| Formula | Symmetry | Case | Functional | Remark | Result |
|---|---|---|---|---|---|
| gaseous InH(OH) | - | name: hydrido(hydroxo)indium | binary-encounter-Bethe (BEB) theory on Hartree-Fock orbitals with an ωB97M-V threshold | not checked against measurements | maximum total electron-impact ionization cross section 6.33 Å²; incident electron energy at maximum ionization cross section 82 eV |
| monoclinic O2Zr | #14 | vacancy-chlorine pair (VO–ClO), charge +3, on the O site with 3 Zr at 2.05 to 2.16 Å, atom: Zr with 5 O at 2.00 to 2.18 Å and 1 Cl at 2.51 Å, 2.4 Å from the defect | r2SCAN | - | ground-state Bader charge of Zr 2.58 e; Δq_Bader(Zr) relative to the pristine bulk -0.08 e |
| wurtzite Ga0.75Sc0.25N with oxygen substituted on 6.25% of anion sites and a compensating cation-vacancy concentration of 2.08% of cation sites | - | 0 GPa, Ga35Sc12N45O3 quasirandom supercell, single configuration | HSE06 | this method missed its lab check | calculated band-gap energy (counting any defect levels) 2.98 eV |
| nitrogen-on-oxygen substitutional defect in InGaZnO4 (amorphous, low density, 5.53 g/cm³) | - | at the oxygen site with four indium nearest neighbours at 2.13, 2.16, 2.22 and 2.34 Å prior to defect formation | r2SCAN | a learned potential made the glass; not checked against measurements, and a related check on crystals missed; one site in one model | (1+/1-) CTL above the VBM 0.53 eV |
| gaseous CH2Ph | - | name: benzyl radical | ωB97M-V//ωB97X-D3(BJ) | - | C 2p character of the orbital vacated on vertical ionization 100 %; √⟨r²⟩ of the orbital emptied upon vertical ionization 2.1 Å |
| amorphous indium-zinc oxide (1:3 In:Zn) | - | O atom (neighbours Zn at 1.93 Å (which has 4 O), Zn at 1.98 Å (4 O), Zn at 2.05 Å (5 O), In at 2.09 Å (6 O)), melt-quench model no. 1, without defects | r2SCAN | not checked against measurements; a learned potential made the glass | O 1s BE shift (initial state only) vs. mean O BE of the defect-free film -0.02 eV |
| decomposition of adsorbed CH3CCH to adsorbed CH2CCH and adsorbed H on the nitrogen-terminated (10-11) face of ε-TaN | - | - | harmonic transition-state theory on RPBE//rev-vdW-DF2 | - | log10 of the rate constant of the forward reaction in s⁻¹ at 200 °C 9.0; log10 of the rate constant of the forward reaction in s⁻¹ at 300 °C 9.7; log10 of the rate constant of the forward reaction in s⁻¹ at 400 °C 10.2; log10 k_b (s⁻¹ per site, unit coverages) at 300 °C 2.9; log10 of the probability of reaction per surface impingement from the gas at 300 °C 0.0 |
| gas-phase dissociation IrMeCl2 → IrMeCl + Cl | - | - | CCSD(T)//ωB97X-D3(BJ) | not checked against measurements; a ground state's spin is unsure | ΔE_diss(0 K) 3.63 eV |
| model SiOCH: methylated a-SiO2, 2.8 Si-CH3 nm⁻², 1.4 OH nm⁻² | - | bis(ethylcyclopentadienyl)ruthenium adsorbed on a full inhibitor layer of butylphosphonic acid (bound by BuPO3H2 + OH* → PC4H10O3* + H2O; 0.7 per nm²), lateral cell area: 1.45 nm² | transition-state theory on HSE06-D3(BJ)//r²SCAN+rVV10 | not checked against measurements; one patch of a glass that a learned potential made; the slab may have a lower form; with estimated vibrations | k_B T² d ln k_des/dT for molecular desorption at 250 °C 0.90 eV; log10 of the first-order rate constant for molecular desorption in s⁻¹ at 150 °C 7.5; log10 of the first-order rate constant for molecular desorption in s⁻¹ at 250 °C 9.6; log10 of the first-order rate constant for molecular desorption in s⁻¹ at 350 °C 11.0 |
| polar orthorhombic (Pca21) ZrO2 with Ca on 3.12% of the cation sites and compensating vacancies on 1.56% of the O sites | - | film orientation (111), biaxial strain -2%, one Zr31CaO63 SQS, switching path: uniform, via Pbcm, oxygen through the cation planes | PBEsol | the same calculation in r2SCAN+rVV10 missed its lab check; real films switch at far lower fields | homogeneous-switching coercive field from the path's steepest slope, forward 14.1 MV/cm; intrinsic coercive field for backward switching, from the steepest slope of the energy path 15.4 MV/cm |
| amorphous SiCN:H with a hydrogen content of 39 at.% (simulation cell Si36N22C28H54) | - | reaction Si-N + H2O → Si-OH + H-N of one molecule with one Si-N bond, single bond of length 1.75 Å chosen for a low saddle-point energy, nearest neighbours 1 H and 3 N for the attacked Si and 3 Si for the leaving N, angles to the bond at the latter 113° and 122° | r²SCAN+rVV10 | not checked against measurements; the glass is a bond-switching model | pre-reaction complex (PRC) formation energy from the free gas molecule and the empty glass host -0.39 eV |
| amorphous Ga-Zn oxide (Ga:Zn = 1:5) | - | O atom (bonded to 1 Ga and 2 Zn; 3.19 Å from the defect) at an O vacancy (charge +2; the missing O was bonded to 1 Ga and 3 Zn; nearest metals Zn at 2.1 Å, Zn at 2.2 Å, Zn at 2.3 Å, Ga at 2.4 Å and Zn at 3.5 Å) | HSE06 on r²SCAN geometries | such values missed their lab check; a learned potential made the glass; includes a lasting rearrangement of the glass | C_Q(¹⁷O) 5.04 MHz |
| elementary step HCOO* → CO2* + H* on F-covered Ir(111) with 13.6 preadsorbed F atoms per nm² | - | simulation cell of 1.03 nm² in the surface plane | rev-vdW-DF2 | this method missed its lab check on clean surfaces' barriers; the barrier may be too high, as the path starts above the reactants' lowest state; the saddle is mainly another motion than the bond's breaking; it binds differently on the clean surface | change in apparent activation energy relative to the clean surface, both measured from the gas phase 0.23 eV |
| amorphous In-Ga oxide (In:Ga = 3:1) | - | O atom (bonded to 3 In; to 3 In and 1 Ga without the defect; 3.85 Å from the defect) at interstitial H (charge -1; as H on metal; nearest metals In at 1.9 Å, In at 2.0 Å, In at 3.2 Å, In at 3.4 Å and In at 3.5 Å) | r2SCAN | not checked against measurements; a learned potential made the glass; usually not the lowest form at this charge; without the cell's charged background, about 0.2 eV higher per unit of positive charge; with the core hole its sign may differ | O 1s BE shift (initial state only) vs. mean O BE of the defect-free film -0.41 eV; O 1s BE shift (initial state only, same atom, defective minus pristine) -0.61 eV |
| oxygen vacancy in amorphous indium–gallium–zinc oxide (In:Ga:Zn atomic ratio 2:1:1) | - | model 8 (171 atoms/cell) | HSE06 | a learned potential made the glass; not checked against measurements | macroscopic migration barrier, highest saddle on the easiest long-range path minus deepest-site energy, q = +2 1.61 eV |
| cubic C | #227 | zinc substitutional (ZnC), charge state -2 | PBEsol | from a small supercell, whose images affect the defect strongly | onsite force constant Φ_ii of the zinc atom along any direction 36.8 eV/Å² |
| elementary step COH* → CO* + H* on β-Mo2N(001) (Mo/N termination) | - | - | optB88-vdW//rev-vdW-DF2 | the same calculation in rev-vdW-DF2 missed its lab check | E_TS − E_IS, with the adsorbed reactant as initial state 0.94 eV |
| hexagonal CSi | #186 | C interstitial at the Si-core 90° basal Shockley partial dislocation, 4H polytype, Burgers vector 1/3⟨1-100⟩, line along ⟨11-20⟩, glide plane (0001), core structure: glide set, with the double-period reconstruction, one defect per 12.3 Å of line | r2SCAN | this method missed its lab check in Si; the core shifts or is rebuilt, so it depends on the defects' spacing | E_b to the dislocation (q = 0, E_b > 0 attractive) 3.68 eV; E_b to the dislocation (q = +2, E_b > 0 attractive) 3.60 eV; E_b to the dislocation (q = +1, E_b > 0 attractive) 3.73 eV; E_b to the dislocation (q = -1, E_b > 0 attractive) 4.04 eV; E_b to the dislocation (q = -2, E_b > 0 attractive) 4.13 eV |
| fluorinated silicate glass (SiOF) containing 7 at.% F (Si36F8O68 cell) | - | reaction Si-F + H2 → Si-H + HF of one molecule with one Si-F bond, one representative 1.59 Å bond, attacked Si coordinated by 1 F and 3 O, leaving F by 1 Si | r²SCAN+rVV10 | the glass is a bond-switching model | ΔE_ZPE (free gas + empty glass → pre-reactive complex) 0.04 eV; zero-point vibrational energy (ZPVE) correction to the saddle-point energy relative to the free molecule and the gas-free glass 0.12 eV; ΔZPE of reaction (free gas + empty glass → reacted glass + gas-phase by-product) 0.14 eV |
| gaseous GaMe(OAc)⁻ | - | singlet, anion of: (acetato)(methyl)gallium | ωB97X-D3(BJ) | - | vibrational zero-point energy 2.309 eV |
| a-In–Ga–Zn–O with cation ratio In:Ga:Zn = 3:1:1 | - | In atom (bonded to 5 O; to 6 O without the defect; 2.19 Å from the defect) at an O vacancy (charge +2; the missing O was bonded to 3 In; nearest metals In at 2.1 Å, In at 2.2 Å, In at 2.3 Å, In at 3.2 Å and In at 3.3 Å) | r2SCAN | such values missed their lab check, which had only other elements; a learned potential made the glass | ¹¹⁵In NMR quadrupolar coupling parameter C_Q -252 MHz; η_Q 0.70 |
| the gas-phase dissociation Rh(MeCp)(cod) → Rh(MeCp) + cod | - | cod: 1,5-cyclooctadiene | ωB97M-V//ωB97X-D3(BJ) | not checked against measurements | ΔE_diss(0 K) 3.46 eV |
| gaseous VOCl⁺ | - | doublet, cation of: chlorooxovanadium | ωB97X-D3(BJ) | - | V–O separation 1.513 Å; V–Cl separation 2.100 Å; angle subtended at V by Cl and O 116 deg |
| Si0.5Ge0.5(100)-(2×1), each dimer atom carrying one H, after 1.6 HCl per nm² have adsorbed | - | lateral cell area of 1.23 nm² | r²SCAN+rVV10 | a rebuilt layer, which a real surface needn't reach; one random arrangement of the alloy | mean Bader charge before modification of surface Si bonded to 1 Cl of the added atoms 0.91 e; Q_Bader (mean, after modification) of surface Si bonded to 1 added Cl 0.89 e; initial average length of the back bonds to germanium and silicon left intact by the modification, for surface silicon that binds 1 of the introduced chlorine atoms 2.404 Å; average length of intact back bonds to Ge and Si after modification, for surface Si bonded to 1 added Cl 2.409 Å |